With r²SCAN, we obtain for an O atom (bonded to 2 Ga and 1 Zn; 3.84 Å from the defect) at an O vacancy holding one H (charge -1; as H on metal; the missing O was bonded to 2 Ga and 1 Zn; nearest metals Ga at 1.2 Å, Ga at 1.7 Å, Zn at 2.7 Å, Ga at 3.5 Å and Zn at 3.6 Å) in non-crystalline Ga-Zn oxide of metal composition Ga:Zn = 1:1 (remark: not checked against measurements; a learned potential made the glass; metals trap two of the electrons; without the cell's charged background, about 0.2 eV higher per unit of positive charge; with the core hole its sign may differ) an initial-state ΔBE(O 1s) vs. the O mean in the defect-free film of 0.07 eV and an initial-state O 1s core-level binding energy shift relative to the same atom in the defect-free structure of -0.04 eV. Calculations on an O atom (bonded to 1 In and 2 Ga; 3.07 Å from the defect) (the lower in shift of 2 such) at interstitial H (charge -1; as H on metal; nearest metals Ga at 1.5 Å, In at 2.3 Å, Ga at 3.2 Å, In at 3.3 Å and Ga at 3.3 Å) in non-crystalline In-Ga oxide of metal composition In:Ga = 1:1 with r²SCAN (remark: not checked against measurements; a learned potential made the glass; usually not the lowest form at this charge; without the cell's charged background, about 0.2 eV higher per unit of positive charge; with the core hole its sign may differ) yield an initial-state ΔBE(O 1s) vs. the O mean in the defect-free film of -0.29 eV and an initial-state O 1s core-level binding energy shift relative to the same atom in the defect-free structure of 0.19 eV. Calculations on an O atom (bonded to 1 Ga and 3 Zn; to 1 Ga and 2 Zn without the defect; 2.63 Å from the defect) at interstitial H (charge -1; as H on metal; nearest metals Zn at 1.6 Å, Zn at 1.7 Å, Ga at 3.0 Å, Ga at 3.1 Å and Zn at 3.6 Å) in amorphous indium gallium zinc oxide with an atomic ratio of In:Ga:Zn = 1:1:4 with r²SCAN (remark: not checked against measurements; a learned potential made the glass; usually not the lowest form at this charge; without the cell's charged background, about 0.2 eV higher per unit of positive charge; with the core hole its sign may differ) yield an initial-state ΔBE(O 1s) vs. the O mean in the defect-free film of -0.22 eV and an initial-state O 1s core-level binding energy shift relative to the same atom in the defect-free structure of 0.26 eV. Calculations on an O atom (bonded to 2 In and 2 Ga; 2.91 Å from the defect) at an O vacancy holding two H (charge +2; as one H on metal and a hydroxyl; the missing O was bonded to 4 In; nearest metals In at 2.1 Å, In at 2.2 Å, In at 2.5 Å, In at 2.6 Å and Ga at 3.6 Å) in non-crystalline In-Ga oxide of metal composition In:Ga = 2:1 with r²SCAN (remark: not checked against measurements; a learned potential made the glass; without the cell's charged background, about 0.2 eV higher per unit of positive charge; with the core hole its sign may differ) yield an initial-state ΔBE(O 1s) vs. the O mean in the defect-free film of 0.46 eV and an initial-state O 1s core-level binding energy shift relative to the same atom in the defect-free structure of 0.06 eV. With r²SCAN, we obtain for an O atom (bonded to 2 In and 2 Ga; 3.96 Å from the defect) at an O vacancy holding one H (charge +1; as H on metal; the missing O was bonded to 2 In and 1 Ga; nearest metals In at 1.9 Å, In at 2.1 Å, Ga at 2.7 Å, Ga at 3.1 Å and Ga at 3.4 Å) in amorphous indium gallium zinc oxide with an atomic ratio of In:Ga:Zn = 3:2:1 (remark: not checked against measurements; a learned potential made the glass; without the cell's charged background, about 0.2 eV higher per unit of positive charge; with the core hole its sign may differ) an initial-state ΔBE(O 1s) vs. the O mean in the defect-free film of 0.19 eV and an initial-state O 1s core-level binding energy shift relative to the same atom in the defect-free structure of -0.11 eV. With r²SCAN, we obtain for an O atom (bonded to 1 In and 2 Ga; 3.51 Å from the defect) at an O vacancy (charge 0; the missing O was bonded to 1 In and 2 Ga; nearest metals Ga at 1.7 Å, Ga at 1.8 Å, In at 2.6 Å, In at 3.2 Å and Zn at 3.5 Å) in amorphous In-Ga-Zn oxide (In:Ga:Zn = 2:3:1) (remark: not checked against measurements; a learned potential made the glass; with the core hole its sign may differ) an initial-state ΔBE(O 1s) vs. the O mean in the defect-free film of -0.55 eV and an initial-state O 1s core-level binding energy shift relative to the same atom in the defect-free structure of -0.03 eV. Calculations on an O atom (bonded to 1 In and 2 Ga; 3.48 Å from the defect) at an O vacancy (charge 0; the missing O was bonded to 1 In, 1 Ga and 2 Zn; nearest metals Zn at 1.7 Å, In at 1.7 Å, Zn at 1.8 Å, Ga at 2.4 Å and Ga at 3.6 Å) in amorphous indium gallium zinc oxide with an atomic ratio of In:Ga:Zn = 1:4:1 with r²SCAN (remark: not checked against measurements; a learned potential made the glass; with the core hole its sign may differ) yield an initial-state ΔBE(O 1s) vs. the O mean in the defect-free film of 0.52 eV and an initial-state O 1s core-level binding energy shift relative to the same atom in the defect-free structure of -0.06 eV. With r²SCAN, we obtain for an O atom (bonded to 2 Ga and 1 Zn; 2.48 Å from the defect) at an O vacancy with one H 4.2 Å away (charge -1; as H on metal; the missing O was bonded to 1 In and 2 Ga; the metals nearest to the vacant site are Zn at 1.7 Å, In at 1.8 Å, In at 2.3 Å, In at 2.4 Å and Ga at 3.5 Å) in amorphous indium gallium zinc oxide with an atomic ratio of In:Ga:Zn = 4:1:1 (remark: not checked against measurements; a learned potential made the glass; metals trap two of the electrons, and in HSE06 such forms are almost never as stable as charge +1; without the cell's charged background, about 0.2 eV higher per unit of positive charge; with the core hole its sign may differ) an initial-state ΔBE(O 1s) vs. the O mean in the defect-free film of 0.14 eV and an initial-state O 1s core-level binding energy shift relative to the same atom in the defect-free structure of -0.14 eV.